Computed values

HSE06+D3(BJ) predicts that a Mo vacancy near the interface of amorphous HfO<sub>2</sub> on monolayer MoS<sub>2</sub> (3.0 Å into the monolayer MoS2 from interface 1, at a site bonded to 6 S) (remark: one site in one model; a metastable level; includes a wider rearrangement of the stack; the carrier is trapped on other atoms nearby; not converged with the cell's size; this method missed its lab check; includes rebonding) has a vertical trap level above E<sub>V</sub> of monolayer MoS<sub>2</sub> for charge 0 to -1 of 2.04 eV, an E(q = -1, geometry of q = 0) − E(q = -1, relaxed geometry) of 0.44 eV, a vertical trap level above E<sub>V</sub> of monolayer MoS<sub>2</sub> for charge -1 to 0 of 0.75 eV, an E(q = 0, geometry of q = -1) − E(q = 0, relaxed geometry) of 0.86 eV and a ΔQ between the relaxed geometries of charge states 0 and -1 of 19.7 amu^½ Å.